Computed values

crystal	case	theory	remark	activation barrier relative to the adsorbed reactant [eV]	transition-state energy referenced to the vapor-phase reactant [eV]
(CH3)2NNH2(ads) → CH3N(CH2)NH2(ads) + H(ads) on Mo(110) at a NH precoverage of 10.7 nm⁻²	1.12 nm² cell	optB88-vdW//rev-vdW-DF2	the same calculation in rev-vdW-DF2 missed its lab check on clean surfaces' barriers	1.10	0.37